SG4 run on Y2Pt4ZnGa3 [C222], In atom occupying a Ga lattice site (8-fold site), on 1 of 9 sublattice sites finished: ΔE_sub = 0.5 eV
DFT (r2SCAN) run on lanthanum diarsenide(001) surface [P21/c], d_slab = 5.1 Å finished: conduction band minimum below the vacuum level = 3.3 eV